Calculated properties

crystal; case; method; remark; result
adsorbate-free Ta(110) surface; ordered monolayer of the thiol C6HF5S (R-SH → RS* + ½ H2, R = pentafluorophenyl), coverage 3.26 molecules nm⁻², 2 per surface cell; BEEF-vdW on rev-vdW-DF2 geometries; "not checked against measurements; a ring has leant over, and binds through its carbons"; average reaction energy per adsorbate (uncoated surface and gas as reference, negative = favourable) -2.62 eV
bare rutile SnO2(110); ordered monolayer of the carboxylic acid C19H38O2 (R-COOH → RCOO* + H*, R = octadecyl, H* on a surface anion), coverage 3.11 molecules nm⁻², 2 per surface cell; optB88-vdW on rev-vdW-DF2 geometries; "not checked against measurements; sensitive to the slab's thickness"; average reaction energy per adsorbate (uncoated surface and gas as reference, negative = favourable) -4.49 eV
adsorbate-free Rh(111) surface; ordered monolayer of the sulfonic acid C8H18O3S (R-SO3H → RSO3* + ½ H2, R = octyl), coverage 4.6 molecules nm⁻², 2 per surface cell; optB88-vdW on rev-vdW-DF2 geometries; not checked against measurements; average reaction energy per adsorbate (uncoated surface and gas as reference, negative = favourable) -2.13 eV
bare Ga2O3(010) in its β phase; ordered monolayer of the amine C6H7N (R-NH2 → RNH2*, R = phenyl), coverage 4.37 molecules nm⁻², 3 per surface cell; optB88-vdW on rev-vdW-DF2 geometries; "not checked against measurements; the uncoated surface has a lower, rebuilt form"; average reaction energy per adsorbate (uncoated surface and gas as reference, negative = favourable) -1.87 eV
adsorbate-free Pt(111) surface; ordered monolayer of the phosphonic acid C11H26NO3P (R-PO(OH)2 → RPO3H* + ½ H2, R = 11-aminoundecyl), coverage 5 molecules nm⁻², 1 per surface cell; rev-vdW-DF2; "not checked against measurements; includes a rearrangement of the surface"; "average reaction energy per adsorbate (uncoated surface and gas as reference, negative = favourable) -1.73 eV; energy change per unit area on reaction of the gas with the uncoated surface (negative if energy is released) -8.6 eV/nm²"
adsorbate-free Au(111) surface; ordered monolayer of the sulfonic acid C6H6O3S (R-SO3H → RSO3* + ½ H2, R = phenyl), coverage 4.58 molecules nm⁻², 2 per surface cell; r2SCAN+rVV10 on rev-vdW-DF2 geometries; "not checked against measurements; without the herringbone reconstruction"; "average reaction energy per adsorbate (uncoated surface and gas as reference, negative = favourable) -0.73 eV; work function of the surface without the monolayer 5.29 eV"
bare NiAl(110); ordered monolayer of the phosphonic acid C11H25O4P (R-PO(OH)2 → RPO3H* + ½ H2, R = 11-hydroxyundecyl), 4.33 molecules per nm², 1 per cell; BEEF-vdW on rev-vdW-DF2 geometries; not checked against measurements; "average reaction energy per adsorbate (uncoated surface and gas as reference, negative = favourable) -2.91 eV; work function of the surface without the monolayer 4.93 eV"
bare rutile TiO2(110); ordered monolayer of the carboxylic acid C12H25NO2 (R-COOH → RCOO* + H*, R = 11-aminoundecyl, H* on a surface anion), coverage 2.61 molecules nm⁻², 1 per surface cell; optB88-vdW on rev-vdW-DF2 geometries; "not checked against measurements; sensitive to the slab's thickness"; average reaction energy per adsorbate (uncoated surface and gas as reference, negative = favourable) -3.09 eV
bare monoclinic ZrO2(001); ordered monolayer of the phosphonic acid C10H6F17O3P (R-PO(OH)2 → RPO3H* + H*, R = 1H,1H,2H,2H-perfluorodecyl, H* on a surface anion), 3.73 molecules per nm², 1 per cell; BEEF-vdW on rev-vdW-DF2 geometries; "not checked against measurements; the surface may rebuild to a lower form"; average reaction energy per adsorbate (uncoated surface and gas as reference, negative = favourable) -3.36 eV
adsorbate-free Mo(110) surface; ordered monolayer of the amine C6H7N (R-NH2 → RNH2*, R = phenyl), coverage 3.58 molecules nm⁻², 1 per surface cell; r2SCAN+rVV10 on rev-vdW-DF2 geometries; "not checked against measurements; a ring has leant over, and binds through its carbons"; average reaction energy per adsorbate (uncoated surface and gas as reference, negative = favourable) -1.65 eV
4H-SiC(0001) slab whose top Si atoms each carry one OH; ordered monolayer of the silanetriol C10H7F17O3Si (O-H* + R-Si(OH)3 → O-Si(OH)2R* + H2O, R = 1H,1H,2H,2H-perfluorodecyl), coverage 2.44 molecules nm⁻², 1 per surface cell; optB88-vdW on rev-vdW-DF2 geometries; "not checked against measurements; on the hexagonally stacked one of this polytype's two terraces; the silanes aren't cross-linked"; average reaction energy per adsorbate (uncoated surface and gas as reference, negative = favourable) -1.91 eV
adsorbate-free Ni(111) surface; ordered monolayer of the alkyne C20H38 (R-C≡CH → RCC* + ½ H2, R = octadecyl), coverage 5.5 molecules nm⁻², 2 per surface cell; BEEF-vdW on rev-vdW-DF2 geometries; not checked against measurements; "average reaction energy per adsorbate (uncoated surface and gas as reference, negative = favourable) -2.22 eV; work function of the surface without the monolayer 5.27 eV"
bare rutile GeO2(110); ordered monolayer of the phosphonic acid C12H27O3P (R-PO(OH)2 → RPO3H* + H*, R = dodecyl, H* on a surface anion), coverage 4.2 molecules nm⁻², 3 per surface cell; r2SCAN+rVV10 on rev-vdW-DF2 geometries; "not checked against measurements; sensitive to the slab's thickness; not every molecule is bonded to the surface; a proton has passed between the heads, so the equation gives their average form"; average reaction energy per adsorbate (uncoated surface and gas as reference, negative = favourable) -3.60 eV
uncoated θ-TaN(0001) whose outermost layer is Ta; ordered monolayer of the amine C8H19N (R-NH2 → RNH2*, R = octyl), coverage 4.48 molecules nm⁻², 1 per surface cell; optB88-vdW on rev-vdW-DF2 geometries; "not checked against measurements; the uncoated surface has a lower, rebuilt form"; average reaction energy per adsorbate (uncoated surface and gas as reference, negative = favourable) -1.97 eV
bare Al(111); ordered monolayer of the carboxylic acid C19H38O2 (R-COOH → RCOO* + ½ H2, R = octadecyl), 4.15 molecules per nm², 2 per cell; optB88-vdW on rev-vdW-DF2 geometries; "not checked against measurements; a thicker slab binds a little more weakly"; average reaction energy per adsorbate (uncoated surface and gas as reference, negative = favourable) -4.03 eV
bare Cu(100); ordered monolayer of the carboxylic acid C7HF5O2 (R-COOH → RCOO* + ½ H2, R = pentafluorophenyl), 2.63 molecules per nm², 1 per cell; BEEF-vdW on rev-vdW-DF2 geometries; not checked against measurements; "average reaction energy per adsorbate (uncoated surface and gas as reference, negative = favourable) -1.04 eV; work function of the surface without the monolayer 4.74 eV"
bare tetragonal SrTiO3(001), TiO2-ended; ordered monolayer of the carboxylic acid C11H5F17O2 (R-COOH → RCOO* + H*, R = 1H,1H,2H,2H-perfluorodecyl, H* on a surface anion), coverage 3.3 molecules nm⁻², 1 per surface cell; r2SCAN+rVV10 on rev-vdW-DF2 geometries; not checked against measurements; average reaction energy per adsorbate (uncoated surface and gas as reference, negative = favourable) -3.15 eV
clean monoclinic HfO2(001); ordered monolayer of the carboxylic acid C8H8O2 (R-COOH → RCOO* + H*, R = benzyl, H* on a surface anion), coverage 2.53 molecules nm⁻², 2 per surface cell; optB88-vdW on rev-vdW-DF2 geometries; "not checked against measurements; the surface may rebuild to a lower form; includes a rearrangement of the surface"; average reaction energy per adsorbate (uncoated surface and gas as reference, negative = favourable) -3.28 eV
bare Ag(111); ordered monolayer of the phosphonic acid C12H11O3P (R-PO(OH)2 → RPO3H* + ½ H2, R = biphenyl-4-yl), 4.63 molecules per nm², 2 per cell; optB88-vdW on rev-vdW-DF2 geometries; not checked against measurements; average reaction energy per adsorbate (uncoated surface and gas as reference, negative = favourable) -2.17 eV
clean RuO2(110) surface; ordered monolayer of the sulfonic acid C8H18O3S (R-SO3H → RSO3* + H*, R = octyl, H* on a surface anion), coverage 2.55 molecules nm⁻², 1 per surface cell; r2SCAN+rVV10 on rev-vdW-DF2 geometries; "not checked against measurements; r2SCAN+rVV10's magnetism here may be an artefact; without spin, though the layer may be magnetic"; average reaction energy per adsorbate (uncoated surface and gas as reference, negative = favourable) -3.96 eV
bare WC(0001), ending in W; ordered monolayer of the amine C12H27N (R-NH2 → RNH2*, R = dodecyl), 5.47 molecules per nm², 2 per cell; BEEF-vdW on rev-vdW-DF2 geometries; not checked against measurements; "average reaction energy per adsorbate (uncoated surface and gas as reference, negative = favourable) -1.20 eV; work function of the surface without the monolayer 5.10 eV"
bare CoSi2(111), ending in a Si-Co-Si trilayer; ordered monolayer of the carboxylic acid C11H5F17O2 (R-COOH → RCOO* + ½ H2, R = 1H,1H,2H,2H-perfluorodecyl), coverage 2.34 molecules nm⁻², 2 per surface cell; optB88-vdW on rev-vdW-DF2 geometries; not checked against measurements; average reaction energy per adsorbate (uncoated surface and gas as reference, negative = favourable) -2.03 eV
clean AlN(10-10) surface; ordered monolayer of the phosphonic acid C2H7O3P (R-PO(OH)2 → RPO3H* + H*, R = ethyl, H* on a surface anion), coverage 3.24 molecules nm⁻², 1 per surface cell; optB88-vdW on rev-vdW-DF2 geometries; "not checked against measurements; protons moved, so the layer isn't quite the equation's product"; average reaction energy per adsorbate (uncoated surface and gas as reference, negative = favourable) -6.95 eV
clean GaN(10-10) surface; ordered monolayer of the alcohol C10H5F17O (R-OH → RO* + H*, R = 1H,1H,2H,2H-perfluorodecyl, H* on a surface anion), coverage 2.03 molecules nm⁻², 1 per surface cell; rev-vdW-DF2; not checked against measurements; "average reaction energy per adsorbate (uncoated surface and gas as reference, negative = favourable) -3.15 eV; energy change per unit area on reaction of the gas with the uncoated surface (negative if energy is released) -6.4 eV/nm²"